* an O vacancy with added NH near the interface of amorphous SiO2 on amorphous InGaZnO4 (model 2), 1.7 Å into the amorphous SiO2 from interface 1: r2SCAN (remark: one site in one model; a metastable level in HSE06; the same calculation in HSE06 missed its lab check) (+2/+1) charge transition level above the a-InGaZnO4 VBM 0.22 eV